Q: What does ωB97M-V/SMD//B3LYP-D4 give for the aqueous cleavage of the Zn-O bond of Zn(OH)(H2O)2-OSn(OH)3 (a cluster model of an oxide of In, Ga, Zn or Sn, such as IGZO or ITO) by water (3 further explicit waters, in pure water, hydrolysis) (remark: this method missed its lab check; the metal has fewer neighbors than in many solids, so may react far more easily than its film; the metal may hold too few waters; ωB97M-V's barriers on metals are below measured ones; forms with a further bridge, which can be much lower, were left out)?
A: The ΔG‡ at 25 °C (maximum rise in G from the reactants or any prior minimum) is 24.2 kJ mol⁻¹ and the lg(k/s⁻¹) per bond from Eyring theory in pure H2O at 25 °C is 8.5.

Task: estimate the ωB97M-V/SMD//B3LYP-D4 result for the aqueous cleavage of the Si-O bond of Si(OH)2-O in the ring Si(OH)2O(SiH2O) (a cluster model of strained SiO2) by water (3 further explicit waters, in pure water, an alternative to the lowest path found, associative path) (remark: this method missed its lab check).
Answer: ΔG‡ at 25 °C (maximum rise in G from the reactants or any prior minimum) 32.9 kJ mol⁻¹

Task: estimate the PBE0-D3(BJ)/SMD//B3LYP-D4 result for Ge(GeH3)F2-H oxidation at the Ge-H bond (Ge cluster model, oxidant: HO2⁻, solvent: water) (3 further explicit waters, etchant at 1 mol/L, an alternative to the lowest path found, multistep oxidation) (remark: this method missed its lab check; ωB97M-V's barriers for Ge and SiGe are far above those from measured etch rates).
Answer: ΔG‡ at 25 °C (maximum rise in G from the reactants or any prior minimum) 106.5 kJ mol⁻¹

Q: What does LC-ωPBE-D3(BJ)/SMD//B3LYP-D4 give for the aqueous oxidation of the Si-Si bond of Si(SiH3)(PH2)(OH)-SiH3 (a cluster model of silicon with phosphorus) by H2O2 (3 further explicit waters, etchant at 1 mol/L, multistep oxidation) (remark: this method missed its lab check)?
A: The ΔG‡ at 25 °C (maximum rise in G from the reactants or any prior minimum) is 114.0 kJ mol⁻¹ and the decadic logarithm of the Eyring–Polanyi rate per bond in s⁻¹ at 25 °C with etchant at 1 mol dm⁻³ is -7.2.